Crystal, Space group, Case, experiment, Theory, Result
AlTi3N2 MAX phase, -, -, -, r2SCAN, mean interband contribution to Im ε between 800 and 2500 nm 40.0; average C_abs/V of a small sphere in water (λ = 700–1350 nm) 3.5 μm² per μm³; average C_abs/V of a small sphere in water (λ = 400–700 nm) 17.2 μm² per μm³
MnCrNbO6, P312, -, -, r2SCAN, volume per atom 10.2 Å^3/atom
HfTi2TaN4, I4/mmm, -, -, anisotropic Eliashberg theory in r²SCAN, Tc within anisotropic Migdal-Eliashberg theory at the r2SCAN level 23.7 K
Ta2V4O9, P3c1, -, -, r²SCAN+U, bulk modulus K 174 GPa
In2GaAlP4, I-42m, (211) surface, -, r2SCAN, specific surface energy 0.97 J/m^2
ilmenite-type NiTiO3, -, -, formation enthalpy = -1202.4 kJ/mol (298 K), r²SCAN+U, formation energy from the elements -2.48 eV atom⁻¹
Pr2IBrCl4, Pm, -, -, r²SCAN+rVV10, bulk modulus K 38 GPa
Sc2MgAl5, P4/mmm, (112) surface plane, -, r²SCAN+rVV10, work function Φ 4.20 eV